Task: estimate the Boltzmann equation in PET-MAD, on a structure that the potential relaxed and DFT didn't, with Mg's mass set to 65.4 result for Cu2MgSnTe4 [I-42m] (temperature: 300, mass of: Mg, mass: 65.4).
Answer: proportion of lattice thermal conductivity due to intermode tunnelling at 300 K (Boltzmann transport, ML interatomic potential, modified mass for one element) 1.21 %, four-phonon scattering fraction for heat-carrying phonons at 300 K (BTE, MLIP, one element's mass changed) 16.2 %, phonon MFP at 50% κL accumulation at 300 K from the MLIP-based BTE with the atomic mass of one element modified 97.9 nm, lattice thermal conductivity along the a axis at 300 K from the Boltzmann transport equation using a machine learning interatomic potential, with the mass of one element altered 6.98 W m⁻¹ K⁻¹, b-axis lattice thermal conductivity κ_lat at 300 K with mass substitution on one element (machine-learned interatomic potential, phonon BTE) 6.98 W m⁻¹ K⁻¹ and phonon thermal conductivity in the c direction at 300 K from the Boltzmann transport equation using a machine-learned interatomic potential, with one element's mass altered 5.94 W m⁻¹ K⁻¹